{"compound": "RbKV2Cl8", "space_group": "R-3", "method": "r²SCAN+U+rVV10", "valence-band hole effective mass within the ab plane [m_e]": 17, "hole eff. mass (c direction) [m_e]": 10}
{"compound": "Rb3Sc3NpS8", "space_group": "R-3m", "method": "r²SCAN+rVV10", "valence-band hole effective mass within the ab plane [m_e]": 7.4, "hole eff. mass (c direction) [m_e]": 12}
{"compound": "As2 Na1 Rb1 Sn2", "space_group": "P3m1", "method": "r²SCAN+rVV10", "valence-band hole effective mass within the ab plane [m_e]": 1.8, "hole eff. mass (c direction) [m_e]": 0.14}
{"compound": "Au1 Cd1 Rb1 S2", "space_group": "Pcca", "method": "r²SCAN+rVV10", "a-axis hole effective mass [m_e]": 0.64, "mh* along b [m_e]": 0.83, "hole eff. mass (c direction) [m_e]": 2.3}
{"compound": "CsNa2CrS4", "space_group": "I-42m", "method": "r²SCAN+rVV10", "valence-band hole effective mass within the ab plane [m_e]": 2.9}
{"compound": "VO(SO4)·6H2O", "space_group": "P-1", "method": "r²SCAN+U+rVV10", "effective mass of holes at 2° to the a-axis [m_e]": 7.1}
{"compound": "Br8 Cd1 Fe2", "space_group": "C2/m", "method": "r²SCAN+U+rVV10", "mh* along b [m_e]": 1.6, "hole effective mass along a direction 20° from [101] [m_e]": 9.2, "hole effective mass along a direction 20° from [10−1] [m_e]": 9.9}
{"compound": "Cr1 Ir1 O6 Sn1", "space_group": "P42nm", "method": "r²SCAN+U", "valence-band hole effective mass within the ab plane [m_e]": 1.8, "hole eff. mass (c direction) [m_e]": 12}